formula	method	remark	activation barrier with respect to the separately adsorbed reactants [eV]
surface reaction CH3CH2C(O)CHCHCCHCH(ads) + O(ads) → CH3CH2C(O)CCHCCHCH(ads) + OH(ads) on Mo(110)	RPBE//rev-vdW-DF2	-	1.46
surface reaction CH3N(C)CH3(ads) + O(ads) → CH3N(C)CH2(ads) + OH(ads) on Ru(0001)	r2SCAN+rVV10//rev-vdW-DF2	the same calculation in rev-vdW-DF2 missed its lab check	1.91